According to DFT (LDA), Pb₂SeS in No. 123 has a ΔH_mix relative to PbSe (Fm3̄m) and PbS (Fm3̄m) of 12.86 meV atom⁻¹.